Computed values

Crystal & Space group & Case & Functional & Remark & Result \\
\hline
one Al interstitial in carbon-doped oxide (SiCOH) with one in four bridges being CH$_{2}$ & - & charge state +1, averaged over cells & PBEsol on r2SCAN geometries & not checked against measurements; the glass is a bond-switching model & barrier to migrate 10 Å from its lowest site 3.02 eV \\
the gas-phase dissociation LaBr → La + Br & - & - & PBE0-D3(BJ)//ωB97X-D3(BJ) & not checked against measurements; includes a large, rough spin-orbit shift; a ground state's spin is unsure; an atom's spin-orbit lowering may be too small & bond dissociation energy at 0 K 4.46 eV \\
polar orthorhombic (Pca21) ZrO2 with Ge on 6.25% of the cation sites & - & (001) film at 0% biaxial strain, one quasi-random Zr30Ge2O64 cell, lowest unconstrained path found for polarization reversal in 32 formula units & HSE06 on r2SCAN+rVV10 geometries & not checked against measurements & switching barrier 5.7 meV per formula unit \\
amorphous InGaZnO$_{4}$ & - & Ga atom (bonded to 5 O; 2.41 Å from the defect) at interstitial H (charge +1; as a hydroxyl; nearest metals Ga at 2.4 Å, In at 2.5 Å, In at 2.7 Å, In at 2.9 Å and In at 3.0 Å) & HSE06 on r2SCAN geometries & such values missed their lab check; a learned potential made the glass & quadrupole coupling C_Q of ⁷¹Ga 15.6 MHz \\
hexagonal lanthana & - & Sc$_{\mathrm{La}}$ center, most stable configuration of each charge state & HSE06 & the supercell may bias an open shell's anisotropy; not checked against measurements & lowest principal value of the elastic dipole (positive if it expands the crystal) (charge +1, Fermi level at the valence band top) -4.6 eV; middle principal value of the elastic dipole (positive if it expands the crystal) (charge +1, Fermi level at the valence band top) -4.5 eV; highest principal value of the elastic dipole (positive if it expands the crystal) (charge +1, Fermi level at the valence band top) 0.7 eV \\
lutetium-doped GaN, hexagonal BN-like polymorph with planarity enforced, 16.7% cation-site doping & - & epitaxially strained to the (0001) plane of the wurtzite phase at +2% biaxial strain, single Ga$_{40}$Lu$_{8}$N$_{48}$ SQS & HSE06 on r2SCAN+rVV10 geometries & not checked against measurements & energy relative to the wurtzite film 373.3 meV per formula unit \\
bare W(110) & - & reaction RuCpEt(CO)2 → C9H9O2Ru* + H* (by C-H scission; RuCpEt(CO)2 = dicarbonyl(cyclopentadienyl)(ethyl)ruthenium), 1.13 nm² cell & r2SCAN+rVV10 & - & C-H distance at the transition state (a bond that the reaction breaks) 1.52 Å; lower bound on the transition state's imaginary frequency 827 cm-1; zero-point correction to the transition-state energy (relative to the separated reactants) -0.20 eV \\
gaseous SnHBr2 & - & name: dibromohydridotin & PBE0-D3(BJ)//ωB97X-D3(BJ) & not checked against measurements & vertical ionization energy 8.79 eV; adiabatic ionization energy 7.97 eV; vertical electron affinity 2.49 eV; adiabatic electron affinity 3.21 eV; anion vertical detachment energy 3.57 eV \\
aqueous [Fe(C10H12N2O8)(H2O)]⁻ & - & pentagonal bipyramidal, sextet, ligand bound by 2 amine N and 4 carboxyl O; ligand, in any protonation state: ethylenediaminetetraacetate & B3LYP-D4/C-PCM with no outer waters & a ligand is largely a radical, so the oxidation state is only formal & O-H bond length of the most positive H 0.970 Å; zero-point energy 691.0 kJ/mol; coordination number of Fe 7 \\
HfZrO4 & Cmmm & Na on Zr's site & DD-RSH-CAM & - & transition level above valence band (+1/0) 1.19 eV; transition level below conduction band (+1/0) 5.26 eV; transition level above valence band (0/-2) 1.87 eV; transition level below conduction band (0/-2) 4.58 eV; transition level above valence band (-2/-3) 1.92 eV; transition level below conduction band (-2/-3) 4.53 eV \\
aqueous reaction Al(OH)$_{2}$(H$_{2}$O)-OSi(OH)$_{3}$ + NH$_{3}$ (Al–O cleavage, Al silicate cluster model) & - & pathway with the entering group first bound to the metal, at 1 M etchant with 3 more explicit waters & B3LYP-D4/C-PCM & this method missed its lab check; the metal has fewer neighbors than in many solids, so may react far more easily than its film; the metal may hold too few waters; ωB97M-V's barriers on metals are below measured ones; forms with a further bridge, which can be much lower, were left out & Gibbs energy rise at 25 °C (between the two points that set ωB97M-V's barrier) 66.1 kJ/mol \\
breakup of the free HCl⁺ molecular ion into atomic chlorine and H⁺ & - & - & ωB97M-V//ωB97X-D3(BJ) & not checked against measurements & dissociation energy at 0 K 5.21 eV \\
amorphous 1:3:6 indium-gallium-zinc oxide & - & Ga atom (bonded to 4 O at 1.78 to 1.91 Å), defect-free quenched configuration #2 & r²SCAN & such values missed their lab check; a learned potential made the glass & quadrupole coupling C_Q of ⁷¹Ga 18.0 MHz; field-gradient asymmetry η 0.80 \\
amorphous 3:2:1 indium-gallium-zinc oxide & - & O atom (neighbours Ga at 1.81 Å (which has 4 O), In at 2.10 Å (5 O), In at 2.18 Å (5 O), In at 2.61 Å (6 O)), defect-free quenched configuration #1 & r²SCAN & not checked against measurements; a learned potential made the glass & initial-state O 1s binding-energy shift (relative to its element's mean in the defect-free film) 0.11 eV \\
isolated Si⁰–Ta⁰ atom pair & - & lowest electronic state found, classical scattering, repulsive part of the potential, vs. center-of-mass energy & scalar-relativistic LDA & not checked against measurements & momentum-transfer cross section (at 100 eV) 3.86 Å²; momentum-transfer cross section (at 300 eV) 2.39 Å²; momentum-transfer cross section (at 1000 eV) 1.23 Å²; momentum-transfer cross section (at 3000 eV) 0.629 Å² \\
a-Ga-Zn-O (cation ratio Ga:Zn = 1:5) & - & Zn atom (bonded to 4 O; 4.00 Å from the defect) (the higher in shift of 2 such) at an O vacancy holding one H (charge -1; as H on metal; the missing O was bonded to 1 Ga and 3 Zn; nearest metals Zn at 1.4 Å, Zn at 1.9 Å, Zn at 2.0 Å, Ga at 2.3 Å and Zn at 3.3 Å) & r²SCAN & not checked against measurements; a learned potential made the glass; it may ionize in a larger cell; metals trap two of the electrons, and in HSE06 such forms are almost never as stable as charge +1; without the cell's charged background, about 0.2 eV higher per unit of positive charge; with the core hole its sign may differ & initial-state Zn 1s binding-energy shift (relative to its element's mean in the defect-free film) -0.21 eV; initial-state Zn 1s binding-energy shift (relative to the same atom without the defect) -0.17 eV \\
α-cristobalite SiO2(101) with 4.9 single silanols per nm² & - & MoOCl4 adsorbed, 1.63 nm² cell & rev-vdW-DF2//r2SCAN+rVV10 & not checked against measurements & molecular adsorption energy (negative if bound) -0.76 eV \\
bare Co(0001) surface & - & surface Co atom (bonded to 9 Co, and to Cl and Mo of the adsorbate; 0.1 Å above the adsorbate-free surface's top heavy atom) beside the adsorbed product of the step MoCl4* → MoCl3* + Cl* (earlier: MoCl5 dissociates at its bond to Cl), coverage 1.19 × 10¹⁴ cm⁻² & r2SCAN on r2SCAN+rVV10 geometries & the product may have lower forms & Bader charge of Co (ground state) 0.14 e; Bader charge of Co (with the core hole, counting its charge) 0.01 e; local spin moment of Co (ground state) 1.87 μB; local spin moment of Co (with the core hole) 0.51 μB \\
oxidative addition step Ir(acac)(CO)$_{2}$ (g) + NH$_{3}$ (g) → IrH(acac)(NH$_{2}$)(CO)$_{2}$ (g) & - & acac: acetylacetonate & PW6B95-D3(BJ)//ωB97X-D3(BJ) & the same calculation in ωB97M-V missed its lab check on transition metals' reaction enthalpies; the path may end in a higher isomer of the product & reaction enthalpy at 298 K 104.2 kJ/mol \\
a Ga vacancy with added H near the interface of amorphous Al2O3 on amorphous InGa3Zn2O8 & - & 2.2 Å into the amorphous InGa3Zn2O8 from interface 1 & HSE06 & one site in one model & net spin moment (charge state +1) 1 μB; length of the H atom's shortest bond, to O (charge state +1) 0.976 Å; intrinsic atomic orbital (IAO) charge of the H atom (charge state +1) 0.39 e; largest Hirshfeld spin of one atom, on O (charge state +1) 0.55 μB \\
monoclinic hafnia & - & (N$_{\mathrm{i}}$ + N$_{\mathrm{i}}$) complex, charge +4, Ci symmetry, local vibrational mode: the 5th highest of 5, shared by the defect's N and N & r²SCAN & its lab check passed, but had no case like this; may lie within the host's longitudinal optical band & isotope shift of the harmonic wavenumber (¹⁵N in place of ¹⁴N at both of the defect's N) -23.1 cm-1 \\
single oxygen vacancy near the interface between (100)-oriented orthorhombic Hf$_{0.5}$Zr$_{0.5}$O$_{2}$ and the amorphous SiO$_{2}$ beneath it & - & 1.8 Å into the orthorhombic Hf$_{0.5}$Zr$_{0.5}$O$_{2}$ layer from interface 2, coordinated by 1 Hf plus 2 Zr & HISS & one site in one model; shallow levels aren't counted & stable charge with the Fermi level at the VBM of orthorhombic Hf0.5Zr0.5O2 2 e; stable charge with the Fermi level at the CBM of orthorhombic Hf0.5Zr0.5O2 -2 e \\
the reaction HCOOH* + F* → HCOO* + HF* on Ir(111) & - & - & r2SCAN+rVV10//rev-vdW-DF2 & the same calculation in rev-vdW-DF2 missed its lab check; a lower minimum lies just before the saddle; the top lies below the separated reactants or products & activation barrier from the separately adsorbed reactants -0.26 eV \\
tetragonal niobium trialuminide & I4/mmm & H$_{\mathrm{i}}$ migration, without tunneling correction, fastest direction, parallel to the (001) plane & PBEsol + harmonic transition-state theory on rescaled r2SCAN geometries and vibrations & not checked against measurements & log10 of the diffusivity in m²/s (100 °C) -13.4; log10 of the diffusivity in m²/s (400 °C) -10.0; log10 of the diffusivity in m²/s (800 °C) -8.5; activation energy of diffusion (Arrhenius slope at 400 °C) 0.55 eV; log10 of the diffusion prefactor D0 in m²/s (400 °C) -5.9 \\
rutile TiO2 & - & (111) film clamped to the lattice of RhO2, space group C2/m, the ideal rutile cell's axes a ≤ b & PBEsol on r2SCAN+rVV10 geometries & not checked against measurements; its symmetry isn't settled & mean Born effective charge of Ti along a 6.25 e; mean Born effective charge of Ti along b 6.25 e; mean Born effective charge of Ti along c 7.47 e; mean Born effective charge of O along a -3.12 e; mean Born effective charge of O along b -3.12 e; mean Born effective charge of O along c -3.73 e \\
Al & Fm-3m & free-standing 1.28 nm diameter [110] nanowire, 23 atoms per repeat & r²SCAN & - & share of the bulk's bonds lost in the ideal cut (bonds of up to 3.38 Å) 20 %; share of undercoordinated atoms in the ideal cut 61 % \\
neutral complex [GeCl$_{4}$(H$_{2}$O)] in water & - & trig. bipyramidal, 2S + 1 = 1 & B3LYP-D4/C-PCM with 12 explicit outer waters & a species often fell apart among outer waters & mean bond length from Ge to Cl 2.220 Å; mean bond length from Ge to water 1.984 Å; number of hydrogen bonds donated to the outer waters 2; number of hydrogen bonds accepted from the outer waters 1 \\
the gas-phase dissociation Sn(O)Me2⁻ → SnMe2 + O⁻ & - & - & ωB97M-V//ωB97X-D3(BJ) & not checked against measurements & dissociation energy at 0 K 3.32 eV \\
the gas-phase dissociative ionization e⁻ + BMe2I → BMeI⁺ + CH3 + 2 e⁻ & - & - & r2SCAN-D4//ωB97X-D3(BJ) & not checked against measurements & thermochemical threshold energy at 0 K 10.71 eV \\
amorphous 10:1:1 indium-gallium-zinc oxide & - & O atom (neighbours In at 2.09 Å (which has 5 O), In at 2.15 Å (5 O), In at 2.31 Å (5 O), In at 2.51 Å (5 O); 2.47 Å from the defect) at an O vacancy (charge +2; the missing O was bonded to 4 In; nearest metals In at 2.2 Å, In at 2.5 Å, In at 2.6 Å, In at 2.6 Å and In at 3.7 Å), 1 eV broadening applied, energy calibrant: measured ZnO peak & r2SCAN with a full core hole & such values missed their lab check; a learned potential made the glass & onset of the O K-edge absorption (where the cross-section reaches 0.25 Mb) 531.24 eV; centroid of the O K-edge absorption (over 528 to 548 eV) 538.07 eV; peak energy of the O K-edge absorption (1st of 4 peaks) 533.1 eV; peak energy of the O K-edge absorption (2nd of 4 peaks) 535.6 eV; peak energy of the O K-edge absorption (3rd of 4 peaks) 537.3 eV; peak energy of the O K-edge absorption (4th of 4 peaks) 545.5 eV \\
W in place of one Mo atom in the top plane of the Mo(100) surface & - & - & rev-vdW-DF2 & a whole plane shifted sideways, so it may depend on the slab's size & height of W above the clean surface's top atoms -0.01 Å; displacement of W from the lattice site 0.30 Å; distance from W to the nearest Mo 2.50 Å; Bader charge of W -0.19 e; largest displacement of a host atom 0.34 Å \\
substitutional Ti on the P site in freestanding single-layer black phosphorus & - & - & r2SCAN+rVV10 & not checked against measurements & formation energy when neutral (from hcp Ti and black P) 0.03 eV; formation energy when neutral (with P from the monolayer itself and the rest from the elements) 0.12 eV \\